When AlB2-type BaGa2 is calculated with r2SCAN meta-GGA, the volumetric mass density is 5.31 g cm⁻³, the decomposition energy (negative if stable) is -52 meV/atom, the cohesive energy per atom is 3.15 eV per atom and the total DOS at the Fermi energy is 0.61 per eV per atom.

We ran r2SCAN meta-GGA on TmLuOs in Pnma and found that its volumetric mass density is 13.29 g cm⁻³, its decomposition energy (negative if stable) is 13 meV/atom and its total DOS at the Fermi energy is 0.23 per eV per atom.

We ran r2SCAN meta-GGA on tetragonal BaCu4As3 in No. 123 and found that its volumetric mass density is 6.80 g cm⁻³, its decomposition energy (negative if stable) is 28 meV/atom, its cohesive energy per atom is 3.66 eV per atom and its total DOS at the Fermi energy is 0.41 per eV per atom.

When monoclinic Cd3Ga2Te6 in No. 5 is calculated with r2SCAN meta-GGA, the volumetric mass density is 5.58 g cm⁻³, the decomposition energy (negative if stable) is 18 meV/atom and the cohesive energy per atom is 2.53 eV per atom.

We ran r2SCAN meta-GGA on monoclinic Ga4NbO8 in No. 12 and found that its volumetric mass density is 5.56 g cm⁻³, its decomposition energy (negative if stable) is 32 meV/atom and its cohesive energy per atom is 5.34 eV per atom.

When triclinic Ba7Sr8SbO2(O2)15 in No. 1 is calculated with r2SCAN0, the volumetric mass density is 5.15 g cm⁻³ and the decomposition energy (negative if stable) is 134 meV/atom.

We ran r2SCAN meta-GGA on HfVO4 in P2/c and found that its volumetric mass density is 7.92 g cm⁻³, its decomposition energy (negative if stable) is 25 meV/atom and its cohesive energy per atom is 6.93 eV per atom.

We ran r2SCAN+U on tetragonal Li24CaMn3Cl32 in No. 139 and found that its volumetric mass density is 2.27 g cm⁻³ and its decomposition energy (negative if stable) is 11 meV/atom.

We ran r2SCAN meta-GGA on chalcopyrite silver aluminum diselenide in No. 122 and found that its volumetric mass density is 4.95 g cm⁻³, its decomposition energy (negative if stable) is -50 meV/atom and its cohesive energy per atom is 3.62 eV per atom. In the lab, it shows a density of 5.07 g/cm³ (chalcopyrite, X-ray).

We ran r2SCAN meta-GGA on orthorhombic LaNiAl4 in No. 51 and found that its volumetric mass density is 4.63 g cm⁻³, its decomposition energy (negative if stable) is 79 meV/atom, its cohesive energy per atom is 4.33 eV per atom and its total DOS at the Fermi energy is 0.60 per eV per atom.

We ran r2SCAN meta-GGA on rhombohedral Sr6P3N in No. 148 and found that its volumetric mass density is 3.31 g cm⁻³, its decomposition energy (negative if stable) is 39 meV/atom and its cohesive energy per atom is 3.68 eV per atom.

We ran r2SCAN meta-GGA on orthorhombic TbTcAl in No. 74 and found that its volumetric mass density is 8.36 g cm⁻³, its decomposition energy (negative if stable) is 1 meV/atom and its total DOS at the Fermi energy is 0.62 per eV per atom.

When orthorhombic yttrium molybdate in No. 60 is calculated with r2SCAN+U, the volumetric mass density is 3.08 g cm⁻³ and the decomposition energy (negative if stable) is 9 meV/atom. When Y2Mo3O12 (tetragonal, P-421m) is measured, the density is 4.79 g/cm³.

We ran r2SCAN meta-GGA on Hf3AlC2 MAX phase in P63/mmc and found that its volumetric mass density is 10.65 g cm⁻³, its decomposition energy (negative if stable) is -1 meV/atom, its cohesive energy per atom is 7.22 eV per atom and its total DOS at the Fermi energy is 0.22 per eV per atom. When Hf3AlC2 (P63/mmc) is measured, the density is 10.65 g/cm³ (theoretical density from lattice parameters).

When orthorhombic Rb3GaSb2 in No. 72 is calculated with r2SCAN+rVV10, the volumetric mass density is 3.90 g cm⁻³, the decomposition energy (negative if stable) is 24 meV/atom and the cohesive energy per atom is 2.37 eV per atom.

When tetragonal Ba3SrZr4O12 in No. 139 is calculated with r2SCAN+rVV10, the volumetric mass density is 6.03 g cm⁻³, the decomposition energy (negative if stable) is 12 meV/atom and the cohesive energy per atom is 6.99 eV per atom.

When monoclinic lanthanum orthotantalate in No. 14 is calculated with r2SCAN meta-GGA, the volumetric mass density is 7.78 g cm⁻³, the decomposition energy (negative if stable) is -54 meV/atom and the cohesive energy per atom is 7.40 eV per atom.

We ran r2SCAN meta-GGA on trigonal Sc2NH in No. 156 and found that its volumetric mass density is 3.59 g cm⁻³, its decomposition energy (negative if stable) is 58 meV/atom, its cohesive energy per atom is 5.12 eV per atom and its total DOS at the Fermi energy is 0.42 per eV per atom.

We ran r2SCAN+rVV10 on orthorhombic HgCTe in No. 63 (non-spin-polarized) and found that its volumetric mass density is 7.76 g cm⁻³, its cohesive energy per atom is 2.53 eV per atom and its total DOS at the Fermi energy is 0.524 per eV per atom.

We ran r2SCAN meta-GGA on hexagonal HfTa2GeC2 in No. 194 and found that its volumetric mass density is 13.02 g cm⁻³, its cohesive energy per atom is 7.62 eV per atom and its total DOS at the Fermi energy is 0.358 per eV per atom.

When tetragonal TiWRe in No. 107 is calculated with r2SCAN+rVV10, the volumetric mass density is 15.16 g cm⁻³, the decomposition energy (negative if stable) is 32 meV/atom, the cohesive energy per atom is 7.43 eV per atom and the total DOS at the Fermi energy is 0.40 per eV per atom.

We ran r2SCAN meta-GGA on Hf2Te in C2/m and found that its volumetric mass density is 11.19 g cm⁻³, its decomposition energy (negative if stable) is 17 meV/atom, its cohesive energy per atom is 5.61 eV per atom and its total DOS at the Fermi energy is 0.60 per eV per atom.

When tetragonal K4NiO4 in No. 137 is calculated with r2SCAN meta-GGA, the volumetric mass density is 2.93 g cm⁻³, the decomposition energy (negative if stable) is 32 meV/atom and the cohesive energy per atom is 3.44 eV per atom.

When B2 MgRh is calculated with r2SCAN+rVV10, the volumetric mass density is 7.23 g cm⁻³, the cohesive energy per atom is 4.26 eV per atom and the total DOS at the Fermi energy is 0.445 per eV per atom.

When Y5Al2Bi in I4/mcm is calculated with r2SCAN+rVV10, the volumetric mass density is 5.37 g cm⁻³, the decomposition energy (negative if stable) is 3 meV/atom, the cohesive energy per atom is 4.53 eV per atom and the total DOS at the Fermi energy is 0.73 per eV per atom.

When triclinic Lu4Zr3O12 in No. 2 is calculated with r2SCAN meta-GGA, the volumetric mass density is 7.95 g cm⁻³, the decomposition energy (negative if stable) is -20 meV/atom and the cohesive energy per atom is 7.39 eV per atom.

When monoclinic FeGa7Al24N32 in No. 8 is calculated with r2SCANh, the volumetric mass density is 4.02 g cm⁻³ and the decomposition energy (negative if stable) is 11 meV/atom.

We ran r2SCAN meta-GGA on monoclinic Sc3Zr2N5 in No. 12 and found that its volumetric mass density is 5.53 g cm⁻³, its cohesive energy per atom is 6.86 eV per atom and its total DOS at the Fermi energy is 0.202 per eV per atom.

We ran r2SCAN+rVV10 on tetragonal ZnIn2SnSb4 in No. 121 and found that its volumetric mass density is 5.69 g cm⁻³, its decomposition energy (negative if stable) is 5 meV/atom and its cohesive energy per atom is 2.84 eV per atom.

We ran PBE0 on tetragonal NaAg7Au8F32 in No. 97 and found that its volumetric mass density is 6.57 g cm⁻³ and its decomposition energy (negative if stable) is 0 meV/atom.

We ran DFT (PBEsol) on trigonal La7GaTi8Sb8O48 in No. 149 and found that its volumetric mass density is 5.64 g cm⁻³ and its decomposition energy (negative if stable) is 49 meV/atom.

When monoclinic Ag(C4H6N2S)(NO3) in No. 14 is calculated with r2SCAN+rVV10, the volumetric mass density is 2.46 g cm⁻³, the decomposition energy (negative if stable) is 412 meV/atom and the cohesive energy per atom is 4.29 eV per atom.